With HSE06, we obtain for a Ta–Al defect pair (Ta_Hf–Al_Hf) in ferroelectric orthorhombic HfO₂ (charge +1, spin 1/2, about C1 symmetry, nucleus: Hf with 7 O at 2.02 to 2.46 Å, 2.46 Å from the atom with the most spin) (remark: the electron may be partly the host's own; the isotropic part lacks core polarization) an isotropic hyperfine coupling constant of ¹⁷⁷Hf of -9.02 MHz and a dipolar ¹⁷⁷Hf hyperfine coupling constant T (A∥ = a_iso + 2T) of 0.31 MHz.